Computed values

compound	system	functional	remark	result
amorphous In-Ga-Zn-O (In:Ga:Zn = 10:1:1)	In atom (bonded to 6 O at 2.13 to 2.41 Å), defect-free, quenched sample 3	LAK on r2SCAN geometries	such values missed their lab check, which had only other elements; a learned potential made the glass; the sign means little, as η is near 1	nuclear quadrupole interaction constant C_Q(¹¹⁵In) 76 MHz
amorphous In-Ga-Zn-O (In:Ga:Zn = 3:2:1)	In atom (bonded to 6 O at 2.10 to 2.45 Å), defect-free, quenched sample 2	LAK on r2SCAN geometries	such values missed their lab check, which had only other elements; a learned potential made the glass	nuclear quadrupole interaction constant C_Q(¹¹⁵In) -244 MHz
a-InGaO (In:Ga = 3:1)	In atom (bonded to 6 O at 2.13 to 2.60 Å), defect-free, quenched sample 2	LAK on r2SCAN geometries	such values missed their lab check, which had only other elements; a learned potential made the glass	nuclear quadrupole interaction constant C_Q(¹¹⁵In) 258 MHz
amorphous In2O3	In atom (neighbours O at 2.09, 2.12, 2.14, 2.22, 2.33 and 2.34 Å; nearest metal In at 3.37 Å; 2.57 Å from the defect) at interstitial H (charge +1; as a hydroxyl; nearest metals In at 2.5 Å, In at 2.6 Å, In at 2.7 Å, In at 2.8 Å and In at 3.0 Å)	r2SCAN meta-GGA	such values missed their lab check, which had only other elements; a learned potential made the glass	nuclear quadrupole interaction constant C_Q(¹¹⁵In) -209 MHz; ηQ 0.58